Calculated properties

[r2SCAN+rVV10] SiH4 adsorbed on the clean p(2×2) Si0.5Ge0.5(100) surface with buckled dimers, undissociated, 0.82 molecules/nm² (remark: this method missed its lab check; one random arrangement of the alloy): ΔE_ads (negative means binding) = -0.44 eV
[rev-vdW-DF2//r2SCAN+rVV10] (2,4-dimethylpentadienyl)(ethylcyclopentadienyl)ruthenium adsorbed on α-cristobalite SiO2(101) with 2.4 OSiMe3 and 2.4 OH per nm², undissociated, 0.61 molecules/nm² (remark: not checked against measurements; distant slab atoms move, so it may depend on the cell's size; one of several forms of this termination): ΔE_ads (negative means binding) = -0.51 eV
[r2SCAN+rVV10//rev-vdW-DF2] CH3Br(ads) on Mo(321) (remark: the same calculation in rev-vdW-DF2 missed its lab check): binding energy to the surface (negative if bound) = -1.17 eV, formation energy taking CH4(g), HBr(g) and H2(g) as reference states = -0.33 eV
[RPBE-D3//r2SCAN+rVV10] SiH2(NEt2)2 adsorbed on a free monolayer of MoS2, undissociated, 0.72 molecules/nm² (remark: not checked against measurements): ΔE_ads (negative means binding) = -0.77 eV
[HSE06-D3//r2SCAN+rVV10] NH2 adsorbed on bare monoclinic HfO2(001), coverage 0.95 per nm², intact (remark: not checked against measurements; the surface is metastable, as it has a lower form): ΔE_ads (negative means binding) = -1.63 eV
[r2SCAN+rVV10//rev-vdW-DF2] adsorbed CH3C(CH3)NH on N/Ti-terminated TiN(100) (remark: the same calculation in rev-vdW-DF2 missed its lab check): binding energy to the surface (negative if bound) = -1.15 eV, formation energy taking CH4(g), NH3(g) and H2(g) as reference states = 2.37 eV
[ωB97M-V//r2SCAN+rVV10] acetylacetone (enol) adsorbed on fluorinated bixbyite In2O3(111), with 3.4 bridging F per nm², coverage 0.56 per nm², intact (remark: not checked against measurements; at best metastable, as a reacted form is lower in r2SCAN+rVV10; a bond of the surface opens): ΔE_ads (negative means binding) = -1.77 eV
[RPBE-D3//r2SCAN+rVV10] Si(100)-(2×1) with one OH and one H on each dimer (OH all on the same side of the row) and adsorbed TiI4, undissociated, 0.85 molecules/nm² (remark: not checked against measurements): ΔE_ads (negative means binding) = -0.66 eV
[rev-vdW-DF2] N2 over W(110) half covered by a (2×1) O adlayer in threefold hollows, undissociated, 0.88 molecules/nm² (remark: not checked against measurements): ΔE_ads (negative means binding) = -0.33 eV
[r2SCAN+rVV10//rev-vdW-DF2] CH3 adsorbed on Al-terminated RuAl(100) precovered with 5.6 CH3 per nm², 1.07 nm² surface supercell (remark: the same calculation in rev-vdW-DF2 missed its lab check on clean surfaces; the layer rearranges into a higher form than its reference, and a lower one may exist): binding energy to the surface (negative if bound) = -1.76 eV, E_ads − E_ads(clean surface), positive if weaker = 0.36 eV
[r2SCAN+rVV10] adsorbed C2F6 on bare Cu(111), undissociated, 1.14 molecules/nm² (remark: this method missed its lab check): ΔE_ads (negative means binding) = -0.27 eV
[r2SCAN+rVV10] octafluorocyclobutane adsorbed on fluorinated α-Al2O3(0001), with 15.3 bridging F per nm², undissociated, 0.73 molecules/nm² (remark: not checked against measurements): ΔE_ads (negative means binding) = -0.33 eV
[RPBE-D3//r2SCAN+rVV10] HfCl4/GaN(0001) with NH2 and NH3 on the top-layer Ga atoms in a 3:1 ratio, undissociated, 0.95 molecules/nm² (remark: not checked against measurements; the slab has an unscreened polarization field): ΔE_ads (negative means binding) = -1.31 eV
[r2SCAN+rVV10 in VASP] SiCl4/wz-ZnO(10-10), hydroxylated (terminal OH: 3.0 nm⁻², bridging OH: 3.0 nm⁻², H2O: 3.0 nm⁻²), undissociated, 0.75 molecules/nm² (remark: not checked against measurements; partly dissociated, with a bond stretched by over 18%; at best metastable, as a reacted form is lower in r2SCAN+rVV10; a bond of the surface opens): ΔE_ads (negative means binding) = -0.85 eV
[RPBE-D3//r2SCAN+rVV10] SiH4 adsorbed on Ge(111), with one Cl on each top Ge atom, coverage 0.80 per nm², intact (remark: not checked against measurements): ΔE_ads (negative means binding) = -0.15 eV
[vdW-DF2] SiBr4 adsorbed on Ru(0001), with a quarter layer of O in hcp hollows (2×2), coverage 0.99 per nm², intact (remark: not checked against measurements; at best metastable, as a reacted form is lower in r2SCAN+rVV10): ΔE_ads (negative means binding) = -0.95 eV